Simulation summary

Task: estimate the transition-state theory on ωB97M-V//r²SCAN+rVV10 with a CCSD(T) cluster correction result for the etch step (*O)SiF3 + HCl(g) → *OH + SiClF3(g) (HCl breaking the last Si-O back bond; once the site has reacted with 1 HF) on amorphous SiO2 with 4.1 OH per nm² (at a site where one Si atom starts bonded to F at 1.56, F at 1.57, F at 1.57, O at 1.59 Å, 1.45 nm² cell) (remark: r2SCAN+rVV10 missed its lab check on barriers; one patch of a glass that a learned potential made; one site of one small amorphous model; the surface is metastable, as it has a lower form).
Answer: log10 of the rate of crossing the barrier in s⁻¹ (from the gas at 1 Torr, per free site, 25 °C) -19.4, log10 of the rate of crossing the barrier in s⁻¹ (from the gas at 1 Torr, per free site, 250 °C) -10.2, log10 of the rate of crossing the barrier in s⁻¹ (from the gas at 1 Torr, per free site, 600 °C) -5.3, log10 of the rate constant of crossing the barrier in s⁻¹ (from the adsorbed state, 25 °C) -13.3 and log10 of the rate constant of crossing the barrier in s⁻¹ (from the adsorbed state, 250 °C) -2.5

Task: estimate the transition-state theory on ωB97M-V//r²SCAN+rVV10 with a CCSD(T) cluster correction result for the etch step (*Si)GeF3 + HF(g) → *SiH + GeF4(g) (HF breaking the last Ge-Si back bond; once the site has reacted with 2 HF) on Si0.5Ge0.5(100) (2×1) reconstruction with one H on each atom of the dimers (starting geometry around one Ge atom: Ge-F bonds of 1.72, 1.74 and 1.74 Å, Ge-Si bond of 2.39 Å, in a cell of 1.22 nm²) (remark: r2SCAN+rVV10 missed its lab check on barriers; a lower path may exist; one random arrangement of the alloy).
Answer: log10 of the rate of crossing the barrier in s⁻¹ (from the gas at 1 Torr, per free site, 25 °C) -30.8, log10 of the rate of crossing the barrier in s⁻¹ (from the gas at 1 Torr, per free site, 250 °C) -16.5, log10 of the rate of crossing the barrier in s⁻¹ (from the gas at 1 Torr, per free site, 600 °C) -8.7, log10 of the rate constant of crossing the barrier in s⁻¹ (from the adsorbed state, 25 °C) -26.4, log10 of the rate constant of crossing the barrier in s⁻¹ (from the adsorbed state, 250 °C) -9.9 and log10 of the rate constant of crossing the barrier in s⁻¹ (from the adsorbed state, 600 °C) -1.1